First-principles data

CrB-type strontium monogermanide in Cmcm, No. 63 by derived from the RPA on formation and cohesion (on PBEsol's orbitals) → formation energy of a compound per Sr atom by the RPA -1.31 eV